Calculated properties

r2SCAN+rVV10 predicts that Zn0.67Mg0.33O in the NaCl (B1) structure containing 8.33% calcium on the metal sites (stress-free, one quasi-random Zn28Mg16Ca4O48 cell) has an average Bader charge of Zn of 1.31 e, an average Bader charge of Mg of 1.75 e, an average Bader charge of Ca of 1.50 e and an average Bader charge of O of -1.47 e.